First-principles data

| formula | system | functional | remark | isotropic ²⁷Al hyperfine coupling a [MHz] | axial ²⁷Al hyperfine coupling b (A∥ = a + 2b) [MHz] |
|---|---|---|---|---|---|
| corundum (Al2O3) | Ir(i), charge +2, spin 1/2, about Ci symmetry, nucleus: Al with 6 O at 1.82 to 2.08 Å, 2.87 Å from the atom with the most spin, mean of 2 alike | DD-PBE0 on HSE06 geometries | the isotropic part lacks core polarization | -2.98 | 0.57 |
| wurtzite AlN | V(N)–Mg(Al) center, charge +1, spin 1/2, about Cs symmetry, nucleus: Al with 4 N at 1.87 to 1.92 Å, 2.98 Å from the atom with the most spin, mean of 2 alike | HSE06 | the isotropic part lacks core polarization | 6.82 | 0.56 |